Compound	Symmetry	Functional	Remark	Bulk/shear modulus ratio	Longitudinal elastic wave velocity (v_l) [km/s]	Transverse sound velocity [km/s]	Debye-averaged speed of sound [km/s]	Debye temperature (Θ_D) [K]	κ_ph,min [W/(m K)]
Rb2CdP2O7	P21/c	r2SCAN	-	2.35	3.93	2.05	2.29	263	0.66
Pr4MgCo	F-43m	r2SCAN	metallic, and in good metals electrons carry most of the heat	2.31	3.15	1.65	1.85	178	0.38
IrCo3Fe4	P4/mmm	r2SCAN	metallic, and in good metals electrons carry most of the heat	1.96	5.84	3.22	3.59	466	1.3
Y2GeSb	Cmcm	r2SCAN+rVV10	metallic, and in good metals electrons carry most of the heat	1.74	4.59	2.62	2.91	292	0.62
CoPb2TeO6	P-1	r2SCAN+U	-	3.88	4.56	2.00	2.25	286	0.86
Al3Cu2PdZr2Hf	Amm2	r2SCAN	metallic, and in good metals electrons carry most of the heat	1.81	5.72	3.23	3.59	418	1.0
Tl2Ni(SO4)2·6H2O	P21/c	r2SCAN+U	-	3.00	3.34	1.61	1.80	243	0.75
Pt5CaSi2	Immm	r2SCAN	metallic, and in good metals electrons carry most of the heat	2.38	4.52	2.34	2.62	306	0.79